Simulation summary

[rev-vdW-DF2] TaWMo₂S₈ (Cm, no. 8), -3.6% biaxial strain in the (100) plane: theoretical band gap = 0.00 eV
[GLLB-SC] Mg2CuGaSe4 (I-4), at 6 GPa: hole mass (harmonic mean over directions) = 0.509 m_e